Simulation summary

Task: estimate the DD-PBE0 + transition-state theory with r2SCAN prefactors result for an O vacancy in amorphous InGaZnO4 of low density (4.75 g/cm³) (168-atom sample no. 6) (remark: a learned potential made the glass; not checked against measurements).
Answer: log10 of the defect diffusion coefficient in cm²/s for charge state +2 at 100 °C -27.0, log10 of the defect diffusion coefficient in cm²/s for charge state +2 at 200 °C -21.4, log10 of the defect diffusion coefficient in cm²/s for charge state +2 at 300 °C -17.7 and log10 of the defect diffusion coefficient in cm²/s for charge state +2 at 400 °C -15.2